First-principles data

rhombohedral BiFeO3, gold incorporated on the bismuth sublattice (Au_Bi), on 1 of 8 sublattice sites by hybrid DFT (HSE06) → theoretical widest gap near the Fermi level 2.338 eV, theoretical gap between filled and empty levels 2.338 eV, net spin moment of the cell 0.000 μB, largest spin moment on one atom 4.135 μB
cubic SnO2 (Pa-3), tellurium incorporated on the tin sublattice (Te_Sn), on 1 of 8 sublattice sites by hybrid DFT (HSE06) → theoretical widest gap near the Fermi level 2.485 eV, theoretical gap between filled and empty levels 2.485 eV; vs measured: undoped SnO2 (phase not stated): band gap = 3.6 eV (macroscopic bulk)
Rb2SeBr4 (I4/mmm), sulfur incorporated on the bromine sublattice (S_Br), on 1 of 16 sublattice sites by DFT-PBEsol (remark: doubtful) → theoretical widest gap near the Fermi level 1.238 eV
RbAgSiF6 (P312) by hybrid DFT (HSE06) → theoretical widest gap near the Fermi level 5.372 eV, theoretical gap between filled and empty levels 5.372 eV
barium lanthanum ruthenium oxide Ba2LaRuO6 (P-1), selenium incorporated on the oxygen sublattice (Se_O) (site 3 of 3), on 1 of 24 sublattice sites by TASK (remark: not the ground state) → theoretical widest gap near the Fermi level 1.220 eV, theoretical gap between filled and empty levels 1.220 eV
B2PSb (R3m), Se substituting for Sb, 1 in 7 by LAK → theoretical widest gap near the Fermi level 0.742 eV, theoretical gap between filled and empty levels 0.000 eV
HgZn4S4Se (Cm), neutral sulfur vacancy defect (v_S) (site 2 of 4), supercell size: 30 atoms by hybrid DFT (HSE06) → theoretical widest gap near the Fermi level 1.794 eV, theoretical gap between filled and empty levels 1.794 eV
strontium calcium titanium nitride SrCaTi2N4 (P4mm), neutral native strontium interstitial (Sr_i), supercell size: 32 atoms by hybrid DFT (HSE06) → theoretical widest gap near the Fermi level 1.541 eV, theoretical gap between filled and empty levels 0.000 eV
2H-SiC, iridium incorporated on the silicon sublattice (Ir_Si), dopant: Ir, 4.17% by DD-r²SCANH (remark: doubtful: the run may have ended in a false, metastable or unconverged electronic or spin state) → theoretical widest gap near the Fermi level 1.844 eV, theoretical gap between filled and empty levels 0.000 eV; vs measured: undoped SiC (2H, P63mc): band gap = 3.2 eV
Sc2In3GaN6 (C2/m) by hybrid DFT (HSE06) → theoretical widest gap near the Fermi level 1.468 eV, theoretical gap between filled and empty levels 1.468 eV
ScAuO3 (Cmmm) by hybrid DFT (HSE06) → theoretical widest gap near the Fermi level 2.199 eV, theoretical gap between filled and empty levels 2.199 eV
Zr2TiGeO8 (Cmmm), sulfur incorporated on the oxygen sublattice (S_O) (next to 1 Ge and 2 Zr), on 1 of 32 sublattice sites by DD-RSH-CAM → theoretical widest gap near the Fermi level 3.216 eV, theoretical gap between filled and empty levels 3.216 eV
KPO2H2 (C2/c), Ge substituting for P, 1 in 4 by HISS (remark: doubtful: this method may have relaxed the cell to another structure than the given one) → theoretical widest gap near the Fermi level 3.979 eV, theoretical gap between filled and empty levels 3.136 eV, largest spin moment on one atom 0.466 μB
alpha-Sr2CuB2O6 by mBEEF → theoretical widest gap near the Fermi level 2.543 eV, theoretical gap between filled and empty levels 1.666 eV
Ga5Al3N7P (Cm), manganese incorporated on the aluminum sublattice (Mn_Al) (site 2 of 3), on 1 of 6 sublattice sites by hybrid DFT (HSE06) (remark: doubtful: the moment doesn't fit the electron count, so bands are partly filled on this k-mesh) → theoretical widest gap near the Fermi level 1.103 eV, theoretical gap between filled and empty levels 0.000 eV, net spin moment of the cell 5 μB, largest spin moment on one atom 4.403 μB
HgCN2 (P21/c) by DD-PBE0+SOC → theoretical widest gap near the Fermi level 3.683 eV, theoretical gap between filled and empty levels 3.683 eV
Ga3AlSb4 (C2221) by hybrid DFT (HSE06) → theoretical widest gap near the Fermi level 1.022 eV, theoretical gap between filled and empty levels 1.022 eV
2H-CuGaO2 (P63/mmc), neutral Ga-on-Cu antisite, 32-atom cell by hybrid DFT (HSE06) → theoretical widest gap near the Fermi level 1.455 eV, theoretical gap between filled and empty levels 1.455 eV; vs measured: undoped CuGaO2 (phase not stated): optical gap = 3.6 eV (direct absorption edge, at F and L points)
Cd2HgS2Se (I-4m2) by optB88-vdW → theoretical widest gap near the Fermi level 0.305 eV, theoretical gap between filled and empty levels 0.305 eV
gallium aluminum arsenide GaAl5As6 (P-4m2), neutral gallium-on-aluminum antisite (Ga_Al) (site 2 of 3), supercell size: 48 atoms by DSH → theoretical widest gap near the Fermi level 2.186 eV, theoretical gap between filled and empty levels 2.186 eV
BiAs3S6 (P21/m), antimony incorporated on the sulfur sublattice (Sb_S) (site 1 of 6), on 1 of 24 sublattice sites by BEEF-vdW → theoretical widest gap near the Fermi level 0.624 eV, theoretical gap between filled and empty levels 0.000 eV
Ag2CdSnS2Se2 (C2), neutral sulfur-on-tin antisite (S_Sn), supercell size: 32 atoms by hybrid DFT (HSE06) → theoretical widest gap near the Fermi level 0.495 eV, theoretical gap between filled and empty levels 0.495 eV
spinel CdRh2O4 by hybrid DFT (HSE06) → theoretical widest gap near the Fermi level 2.522 eV, theoretical gap between filled and empty levels 2.522 eV
ordered GaTe0.25Se0.75 (P21/m), neutral native gallium interstitial (Ga_i), supercell size: 32 atoms by HSE06+D3(BJ) → theoretical widest gap near the Fermi level 1.309 eV, theoretical gap between filled and empty levels 0.000 eV